crystal, symmetry, system, theory, formation enthalpy [eV]
Ga₄Pd₃Ba, P4/mmm, "V_Ga⁰, 32-atom cell, from the pure elements", r2SCAN, 1.4